Computed values

[LAK on r2SCAN geometries] Ce_Zn-doped Zn2SnO4 (P4122) at 12.5% site fraction, 3.1×10²¹ Ce/cm³, ordered neutral dopants, site CN = 4 (O neighbors), undoped-host lattice (r2SCAN), w/o SOC (remark: not checked against measurements): shift on doping of the fourth-lowest level into which the valence band edge splits (majority spin) = -0.047 eV, spectral weight of the fourth-lowest level into which the valence band edge splits (majority spin) = 11 %, shift on doping of the fifth-lowest level into which the valence band edge splits (majority spin) = 0.017 eV, spectral weight of the fifth-lowest level into which the valence band edge splits (majority spin) = 40 %